crystal, space group, functional, magnetic moment [μB per atom]
Zr2CO, R-3m, r²SCAN, 0.00